Q: What does HISS give for an O vacancy holding two H in amorphous Ga-Zn oxide (Ga:Zn = 5:1) (mean over sites, Fermi level at the conduction band minimum, against ½O2 and ½H2) (remark: a learned potential made the glass; not checked against measurements)?
A: The formation energy in charge state +2 is 5.26 eV and the formation energy in charge state 0 is 4.24 eV.

Q: What does optB88-vdW//rev-vdW-DF2 give for CH$_{3}$NH adsorbed at the (011) face of IrSi with Si termination (axis convention b < a < c) (remark: the same calculation in rev-vdW-DF2 missed its lab check)?
A: The ΔE$_{form}$ with CH$_{4}$, NH$_{3}$ and H$_{2}$ gases as the energy reference is -0.12 eV.

Task: estimate the r2SCAN+rVV10//rev-vdW-DF2 result for RhCl on I-precovered Rh(111) (4.0 I/nm²) (periodic surface cell of 1.01 square nanometres) (remark: the same calculation in rev-vdW-DF2 missed its lab check on clean surfaces; the slab's lower magnetic state isn't used).
Answer: E$_{f}$ [reference phases: Rh(s), HCl(g), H$_{2}$(g)] -0.05 eV and coverage-induced change in adsorption energy from the clean surface (positive if weaker) -0.16 eV

Q: What does RPBE//rev-vdW-DF2 give for Sc(CH3NC(CH3)NCH2)(Me-amd) adsorbed on Al/Sc-terminated Al3Sc(111) (Me-amd: N,N'-dimethylacetamidinate) (remark: the same calculation in rev-vdW-DF2 missed its lab check)?
A: The energy of formation from Sc(s), CH$_{4}$(g), NH$_{3}$(g) and H$_{2}$(g) is 8.19 eV.

Task: estimate the optB88-vdW//rev-vdW-DF2 result for cyclo[C(CHC)CCCHCHCH]* on Mo(321) (remark: the same calculation in rev-vdW-DF2 missed its lab check).
Answer: formation energy relative to CH$_{4}$(g) and H$_{2}$(g) 6.38 eV

Task: estimate the r2SCAN+rVV10//rev-vdW-DF2 result for AlH on Al-terminated RuAl(100) (remark: the same calculation in rev-vdW-DF2 missed its lab check).
Answer: formation energy using bulk aluminum and the gas-phase H$_{2}$ molecule as references 0.44 eV

Q: What does rev-vdW-DF2 give for acac adsorbed on Co/Si-terminated CoSi(100) precovered with 15.4 Si per nm² (1.56 nm² cell, acac: acetylacetonate) (remark: this method missed its lab check on clean surfaces; the surface itself rearranges; an adsorbed state may be short-lived; the layer is metastable)?
A: The ΔE$_{form}$ with CH$_{4}$, H$_{2}$O and H$_{2}$ gases as the energy reference is 3.84 eV.

Q: What does HISS give for N on O's site in amorphous In-Ga-Zn oxide (In:Ga:Zn = 2:1:3) (at an O site originally bonded to Zn at 1.89 Å, In at 2.05 Å, In at 2.12 Å, Fermi level at the conduction band minimum, against ½N2 and ½O2) (remark: a learned potential made the glass; not checked against measurements, and a related check on crystals missed; one site in one model)?
A: The formation energy in charge state +1 is 5.66 eV and the formation energy in charge state -1 is 4.58 eV.

Task: estimate the rev-vdW-DF2 result for CH$_{3}$CCC* on Co/Si-terminated CoSi$_{2}$(110) (remark: this method missed its lab check).
Answer: formation energy relative to CH$_{4}$(g) and H$_{2}$(g) 4.87 eV

Task: estimate the RPBE//rev-vdW-DF2 result for CH3O adsorbed on Al-terminated Al3Ti(110) (remark: the same calculation in rev-vdW-DF2 missed its lab check).
Answer: ΔE$_{form}$ with CH$_{4}$, H$_{2}$O and H$_{2}$ gases as the energy reference 0.37 eV

Task: estimate the HSE06 (relaxed in HSE06) result for interstitial O in amorphous InGaZnO4 (at a site where it rests at charge 0 as a peroxide ion, with O bonded to Ga at 1.91 Å, In at 2.13 Å, and O bonded to In at 2.19 Å, In at 2.33 Å, Fermi level at the conduction band minimum, against ½O2) (remark: a learned potential made the glass; not checked against measurements, and a related check on crystals missed; one site in one model).
Answer: formation energy in charge state 0 0.92 eV and formation energy in charge state -1 0.21 eV

Q: What does r2SCAN+rVV10//rev-vdW-DF2 give for CH$_{3}$CC on Si-terminated NiSi$_{2}$(111) (remark: the same calculation in rev-vdW-DF2 missed its lab check)?
A: The formation energy relative to CH$_{4}$(g) and H$_{2}$(g) is 4.49 eV.